Calculated properties

compound	space group	theory	mL(Mn) with the spin axis along [1 0 −0.35] [μB]	mL(Mn) with the spin axis along [0.41 0 1] [μB]
Ga2MnS4	Pm	r2SCAN + spin-orbit coupling	0.005	0.004